Simulation summary

r2SCAN+U gives Fe3(PO4)4 (P2_1/c) a Js of 0.49 T and a spin polarisation P(EF) of 100 %. DFT (r2SCAN) predicts that Sc3Co2Pd (P4/mmm) has a Js of 0.11 T and a spin polarisation P(EF) of 52 %. r2SCAN+U gives NaCu2SnF8 (Cmmm) a Js of 0.073 T and a spin polarisation P(EF) of -100 %. DFT (r2SCAN) predicts that Na2CrVSe4 (P2/m) has a Js of 0.35 T. DFT (r2SCAN) predicts that CrFe2Pd6 (Fmmm) has a Js of 0.41 T and a spin polarisation P(EF) of -48 %. In the lab, GaV4S8 (F-43m) shows a saturation moment per atom of 0.062 μB. DFT (r2SCAN) predicts that GaV4S8 (F-43m) has a Js of 0.26 T and a spin polarisation P(EF) of -100 %. r2SCAN+rVV10 predicts that Ba2AmS6 (P4_2/nmc) has a Js of 0.25 T. DFT (r2SCAN) gives SrRhV2O8 (P-3m1) a Js of 0.066 T and a spin polarisation P(EF) of -100 %.